DFT results

Within r2SCAN, SiC (P63mc) (wurtzite phase, under pure shear stress on the (0001) plane in the [2-1-10] direction) is found to have a strain normal to the plane (at 1.4% shear strain) of 0.0 %, a strain normal to the plane (at 3.5% shear strain) of 0.0 %, a strain normal to the plane (at 7% shear strain) of 0.1 %, a strain normal to the plane (at 10.5% shear strain) of 0.2 %, a strain normal to the plane (at 14% shear strain) of 0.2 % and a strain normal to the plane (at 17.5% shear strain) of 0.3 %.

WC (P-6m2) (WC structure, sheared on the (0001) plane in the [1-100] direction with 8 GPa superimposed hydrostatic pressure, other stresses relaxed, stress and strain measured from the pressurized state) was studied in r2SCAN, where its strain normal to the plane (at 15.7% shear strain) equals 0.8 %, its strain normal to the plane (at 17.5% shear strain) equals 1.0 % and its strain normal to the plane (at 21% shear strain) equals 1.2 %.

Within r2SCAN, MgAl2O4 (Fd-3m) (spinel, (111)[1-10] shear, all other stress components relaxed) (remark: past the first instability in r2SCAN) is found to have a strain normal to the plane (at 45.5% shear strain) of 2.5 %.

Within r2SCAN, CdTe (F-43m) (in biaxial tension in (110), equal strains in the plane, free along its normal) is found to have a strain normal to the plane (at 0.8% biaxial strain) of -0.7 %, a strain normal to the plane (at 2% biaxial strain) of -1.7 %, a strain normal to the plane (at 4% biaxial strain) of -3.2 %, a strain normal to the plane (at 6% biaxial strain) of -4.4 %, a strain normal to the plane (at 8% biaxial strain) of -5.4 % and a strain normal to the plane (at 10% biaxial strain) of -6.2 %.